Q: What does HSE06+D3 give for AsP3Se6 (space group Cm) (remark: doubtful: the cell and its end members may not have kept one structure)?
A: The E$_{mix}$ (ref. P$_{2}$Se$_{3}$ and As$_{2}$Se$_{3}$, both C2/m) is 6.817 meV/atom.

Q: What does rev-vdW-DF2 give for monoclinic As1 P1 Se3 (space group No. 12) (remark: doubtful: the cell and its end members may not have kept one structure)?
A: The E$_{mix}$ (ref. P$_{2}$Se$_{3}$ and As$_{2}$Se$_{3}$, both C2/m) is 7.067 meV/atom.